DFT results

* Y, (0001) film, about 11 Å thick, with La for the outermost Y: DFT-PBE vacuum work function 2.3 eV
* Zr2SnGeO8 (#121): DFT (LDA) (remark: doubtful: the cell and its end members may not have kept one structure) mixing enthalpy with respect to I-42m Zr3GeO8 and I-42m Sn3GeO8 33.74 meV atom⁻¹
* AuIn2 (#129), neutral missing In atom (v_In) (next to 5 Au and 8 In), in the indium-rich limit, using a cell of 24 atoms: DFT (LDA) (remark: doubtful: it includes the strain energy of another functional's geometry) E_f 1.3 eV
* PbSn4(100) surface (#119), 4.7 Å thick: r2SCAN+SOC vacuum work function 4.2 eV
* GaAl4As3Sb2 (#160): DFT-PBE lowest Γ-point phonon frequency excluding acoustic modes (imaginary reported as negative) 37.38 cm^-1
* HfTe2 (#164), 2D form, 4 monolayers: PBE+D3(BJ) mean NN distance 2.872 Å, thickness between the outermost atoms 23.42 Å, mean layer spacing 6.606 Å
* FeCoSi4 (#12): DFT-PBEsol electronic density of states near the Fermi level (within about 0.4 eV) 0.575 states/eV per atom
* InGaSeTe (#156), 2D form, 2 monolayers: HSE06@PBE computed Eg 1.1 eV
* TaVN2(100) surface (#44), 5.7 Å thick: r2SCAN+rVV10 (remark: doubtful: it includes the strain energy of another functional's geometry) surface energy σ 3.7 J/m²
* FePbGeTaO6 (#216): DFT-PBE net spin moment 0.2 μB per atom
* Tc2Al (#139): DFT-PBE electronic density of states near the Fermi level (within about 0.4 eV) 0.487 states/eV per atom
* Ta2Mo2CN (I-4m2), (100) surface, 4.3 Å film: DFT-PBEsol electronic density of states near the Fermi level (within about 0.2 eV) 0.728 states/eV per atom